Q: What does rev-vdW-DF2 give for SiBr2(CH3)2 on the (110) surface of tungsten?
A: The shortest bond from adsorbate Br to surface W is 2.82 Å, the longest C-Si bond length within the adsorbate is 1.86 Å and the Si-Br bond length within the adsorbate is 2.29 Å.